First-principles data

RbYIn2I6 [R3] by PBEsol => theoretical direct gap Eg,dir 2.166 eV
CdZn4SeTe4 [R3m, #160] by r2SCANh => theoretical direct gap Eg,dir 1.362 eV
Ag2B2SeTe3 [C2, #5], biaxial ε∥ = +1.5%, (001) plane by MS2 => theoretical direct gap Eg,dir 1.312 eV
MgSn2Se2Te [P3m1] by BEEF-vdW => theoretical direct gap Eg,dir 0.397 eV
NaAuBaTeSe [P2, #3], -0.8% [010] uniaxial strain by HSE06 => theoretical direct gap Eg,dir 3.097 eV
SbGa2Al3As6 [P3m1] by r2SCAN (remark: doubtful: the gap is so narrow that the bands may be crossed or inverted) => theoretical direct gap Eg,dir 0.518 eV
CdBe2S2Se [Imm2, #44], uniaxial ε_[100] = +1.6%, ε⊥ = 0 by GLLB-SC => theoretical direct gap Eg,dir 3.300 eV
MgHgC4N4S4 [I-4, #82], lattice parameters set to CdHgC4N4S4 values by HSE06 => theoretical direct gap Eg,dir 3.724 eV
MgCd2HgS4 [Pm, #6], -2.4% [001] uniaxial strain by HSE06 => theoretical direct gap Eg,dir 2.142 eV
Mg2Hg2Se3Te [P3m1] by HSE06 => theoretical direct gap Eg,dir 0.836 eV
Al4PAs2Sb [P-42m, #111], +2.4% [110] uniaxial strain by DSH => theoretical direct gap Eg,dir 1.204 eV
ordered In0.8Al0.2Sb [I-4m2, #119] by HSE06 => theoretical direct gap Eg,dir 0.629 eV
LaAuSe2 [Pnnm, #58] by r2SCAN+D3(BJ) => theoretical direct gap Eg,dir 1.959 eV
AgNO3 [R-3c], +4.5% shear strain between [0001] and [11-20] by r2SCAN => theoretical direct gap Eg,dir 2.148 eV
Ti2Fe3P2 [R3m, #160] by PBEsol+U => theoretical direct gap Eg,dir 1.301 eV
ordered AlP0.5Sb0.5 [P3m1, #156], P = 1 GPa by PBE0 => theoretical direct gap Eg,dir 1.593 eV